Calculated properties

* NbWN2Cl2 in Cm: PBE+D3(BJ) mean distance from the Cl site to its 13 nearest neighbours 2.972 Å